Computed values

DFT (r2SCAN) predicts that TaRh4Pt2 (space group P1) has a plasma energy ħω_p of 3.23 eV, a Fermi-surface rms average of vF of 2.63 ×10⁵ m/s, a ρ0 × λ of 14.1 ×10⁻¹⁶ Ω m², an ωp,min of 2.34 eV, an ωp,max of 4.35 eV and a resistivity–mean free path product along the best axis of 8.84 ×10⁻¹⁶ Ω m².
DFT (r2SCAN) predicts that La2Pd3GeSi4 (space group P-4m2) has a nearest-neighbour bond length d(Pd–Si) of 2.44 Å, a nearest-neighbour bond length d(Ge–Si) of 2.55 Å and a nearest-neighbour bond length d(La–Si) of 3.26 Å.
r2SCAN+U gives trigonal AlCrO6W (space group P-31c) a hole effective mass in the ab plane of 12 m_0 and a hole effective mass along the c axis of 4.3 m_0.
r2SCAN+rVV10 gives triclinic C22H18Cu4I4N4S2 (space group P-1) a bulk modulus of 13 GPa.
r2SCAN+U gives triclinic Mn3O16Sb2Ti3 (space group P1) a band gap pressure coefficient of -17.5 meV/GPa, a theoretical hydrostatic deformation potential of the gap (dE_g/dlnV) of 2.26 eV, a theoretical rate of change of the minimum vertical gap with the natural logarithm of volume of 2.01 eV, a logarithmic derivative of the magnetic moment with respect to volume of 0.26 and a bulk modulus under hydrostatic loading of 129 GPa.
DFT (r2SCAN) predicts that rhombohedral CHf2P (space group R-3m) has a ρλ along the worst axis of 26.7 ×10⁻¹⁶ Ω m².
hybrid DFT (HSE06) gives trigonal Br6CaMnSn (space group P-31c) a theoretical band gap Eg of 3.53 eV.
DFT (r2SCAN) predicts that monoclinic Ag3SbS3 (silver thioantimonite) (space group P21/c) has an average QTAIM atomic volume of Ag of 19.8 Å^3, an average QTAIM atomic volume of Sb of 24.1 Å^3 and an average QTAIM atomic volume of S of 24.0 Å^3.
DFT (r2SCAN) gives Y3GaC (space group Imma) a shear modulus μ of 59.8 GPa, a Young's modulus of 145 GPa, a Poisson coefficient of 0.21, a ρ_calc of 5.09 g/cm³, a bulk modulus under hydrostatic loading of 82.5 GPa and an elastic anisotropy index Aᵁ of 0.06.
DFT (r2SCAN) predicts that triclinic Ba13Ca2 (space group P-1) has an average QTAIM atomic volume of Ba of 60.7 Å^3 and an average QTAIM atomic volume of Ca of 78.2 Å^3.
r2SCAN+U predicts that trigonal AcNiO6Tc (space group P312) has a Ni magnetic moment of 1.64 μB and an O magnetic moment of 0.04 μB.
DFT (r2SCAN) gives monoclinic Ni2Sc8Zn (space group C2/m) an electric field gradient (EFG) Vzz at nickel nuclei of -4.02 ×10²¹ V/m², an electric field gradient asymmetry η at the nickel nucleus of 1, a Ni quadrupolar coupling magnitude of 15.8 MHz, a highest pure quadrupole resonance frequency of nickel of 9.10 MHz, an electric field gradient (EFG) Vzz at zinc nuclei of 4.09 ×10²¹ V/m² and an electric field gradient asymmetry η at the zinc nucleus of 0.26.
DFT (r2SCAN) gives TiTa6Nb2 (space group P-3m1) (remark: metallic, and in good metals electrons carry most of the heat) a Pugh's ratio B/G of 3.72, a compressional wave velocity of 4.30 km/s, a transverse sound velocity of 1.92 km/s, a mean sound velocity vm of 2.16 km/s, a Debye temperature of 246 K and a κL,min of 0.66 W/(m·K).
DFT (r2SCAN) predicts that SmNiGe3 (space group Cmmm) has a nearest-neighbour bond length d(Ni–Ge) of 2.31 Å and a nearest-neighbour bond length d(Sm–Ge) of 3.09 Å.
DFT (r2SCAN) predicts that tetragonal Au2GaLaSi (space group P4/nmm) has a density of states at the Fermi level with spin-orbit coupling of 0.35 per eV per atom.
r2SCAN shifted to the HSE06 gap predicts that tetragonal La5S8Tl (space group I-4) has a theoretical energy difference ΔE (absorption onset minus band gap) of 0.54 eV, a lowest photon energy with direct absorption coefficient α_dir ≥ 10 μm⁻¹ of 3.33 eV, a coefficient of direct absorption for 589 nm light of 0.00 per μm and a photovoltaic efficiency limit of a 0.5 μm film from direct optical transitions of 7.8 %.